{"formula": "slab model of the orthorhombic Pca21 Hf0.5Zr0.5O2 (101) surface (free-standing, 8 cation layers)", "case": "polar direction c, Hf/Zr/Hf/Zr plane sequence, each surface loses 1 O per 37 Å² cell and gains 2 Cl per O lost", "xc": "r2SCAN+rVV10", "remark": "not checked against measurements; includes the effect of the field from its faces' net charge; the bare film is only metastable; it may have no barrier to the lower form; only metastable", "E(products) − E(reactants) per O replaced by 2 Cl when the clean slab reacts with HCl and liberates H2O [eV]": -2.862}
{"formula": "a free-standing (112) film of 8 cation layers cut from tetragonal (P42/nmc) ZrO2", "case": "indexed on a 3.6 × 3.6 × 5.2 Å cell, with 1 NH3 taken up on each face per 37 Å² cell", "xc": "r2SCAN+rVV10", "remark": "not checked against measurements; the bare film is only metastable; it may have no barrier to the lower form; only metastable", "[E(slab + n NH3) − E(bare slab) − n E(NH3)]/n [eV]": -1.538}
{"formula": "a free-standing (100) film of 6 cation layers cut from antipolar orthorhombic (Pbca) HfO2", "case": "indexed on a 10.0 × 5.2 × 5.0 Å cell, with 1 × (3 O replaced by 2 N) on each face per 26 Å² cell", "xc": "HSE06 on r2SCAN+rVV10 geometries", "remark": "not checked against measurements; the bare film is only metastable", "ΔE per 3 O → 2 N substitution (vs. bare film, NH3 in, H2O out, negative if favorable) [eV]": 4.548, "ionisation energy change ΔIE from the bare film (bulk band-edge reference, two-face average) [eV]": -0.32}